Calculations on C12H18 in R-3 with r2SCAN+rVV10 yield a mean electron mass of 3.90 electron masses. Calculations on LiCoPaO4 in Imma with r2SCAN+U yield a mean electron mass of 11.00 electron masses. With r2SCAN+U, we obtain for SrMn(SO4)2 in R-3 a mean electron mass of 0.87 electron masses. With r2SCAN+U, we obtain for Ba3Ce2O6 in C2/m a mean electron mass of 2.00 electron masses. Calculations on Ca3MgMnO6 in R-3c with r2SCAN+U yield a mean electron mass of 4.70 electron masses. With r2SCAN+U, we obtain for Ca2FeCrO5 in Pnma a mean electron mass of 12.00 electron masses. With r2SCAN, we obtain for Ca2UN3 in Immm a mean electron mass of 1.40 electron masses. With r2SCAN, we obtain for SrO2 in I4/mmm a mean electron mass of 0.60 electron masses. Calculations on K2AgAsCl6 in R-3 with r2SCAN+rVV10 yield a mean electron mass of 0.49 electron masses. With r2SCAN, we obtain for RbTaWO6 in Imma a mean electron mass of 1.80 electron masses. Calculations on Rb2ZrTeS2 in Cmcm with r2SCAN+rVV10 yield a mean electron mass of 0.80 electron masses. Calculations on C18H12Br2N2Pd in P-1 with r2SCAN+rVV10 yield a mean electron mass of 5.40 electron masses.